First-principles data

Task: estimate the TASK result for cubic perovskite YAlO3 (space group Pm-3m, #221).
Answer: hole effective mass (harmonic mean over directions) 0.771 m₀ and median of the optical transition energies 10.66 eV

Task: estimate the r²SCAN result for trigonal Sr2MgH6 (space group P-3m1, #164) (remark: doubtful).
Answer: hole effective mass (harmonic mean over directions) 0.555 m₀

Q: What does LDA give for CuBSeS (space group I212121) (1 + 1 superlattice)?
A: The hole effective mass (harmonic mean over directions) is 0.583 m₀.

Task: estimate the r²SCAN result for orthorhombic Li2TaNbFe2Sn2 (space group Pmn21, #31) (periodic 2/2 multilayer) (remark: doubtful).
Answer: hole effective mass (harmonic mean over directions) 0.856 m₀

Task: estimate the r²SCAN result for rhombohedral CsLuTe2 (space group R-3m, #166).
Answer: hole effective mass (harmonic mean over directions) 0.344 m₀

Q: What does TASK give for tetragonal Ga4P2AsSb (space group I-4, #82)?
A: The hole effective mass (harmonic mean over directions) is 0.252 m₀.

Q: What does HSE03 give for orthorhombic ordered GaAs0.5P0.5 (space group Pmc21, #26) (periodic 1/1 multilayer)?
A: The hole effective mass (harmonic mean over directions) is 0.215 m₀.

Task: estimate the HSE result for cubic antiperovskite Sr3SiO (space group Pm-3m, #221) (remark: doubtful: the gap is so narrow that the bands may be inverted).
Answer: hole effective mass (harmonic mean over directions) 0.072 m₀

Task: estimate the GGA-PBEsol result for orthorhombic CsRbCu2SSe (space group Amm2, #38) (periodic 1/1 multilayer) (remark: doubtful).
Answer: hole effective mass (harmonic mean over directions) 0.510 m₀

Task: estimate the r²SCAN result for monoclinic KInSb (space group C2/m, #12).
Answer: hole effective mass (harmonic mean over directions) 0.516 m₀

Q: What does GGA-PBEsol give for CdCN2 (space group R-3m) (remark: doubtful)?
A: The hole effective mass (harmonic mean over directions) is 0.804 m₀.

Task: estimate the rev-vdW-DF2 result for rhombohedral NbSeSH (space group R3m, #160) (periodic 1/1 multilayer).
Answer: hole effective mass (harmonic mean over directions) 1.098 m₀, VRH shear modulus G 38.29 GPa, E_VRH 94.39 GPa, elastic tensor component C11 220.2 GPa, elastic tensor component C12 64.41 GPa and elastic tensor component C13 12.87 GPa

Q: What does WC give for cubic NaCaSb (space group F-43m, #216)?
A: The hole effective mass (harmonic mean over directions) is 1.831 m₀.

Task: estimate the r²SCAN result for monoclinic BaCaSTe (space group P21/m, #11).
Answer: hole effective mass (harmonic mean over directions) 0.507 m₀

Task: estimate the mBJ result for zinc-blende BP (space group F-43m).
Answer: hole effective mass (harmonic mean over directions) 0.322 m₀ and median of the optical transition energies 6.807 eV

Q: What does r²SCAN give for orthorhombic WMnO4 (space group Cmcm, #63) (remark: not the ground state; doubtful)?
A: The hole effective mass (harmonic mean over directions) is 3.756 m₀.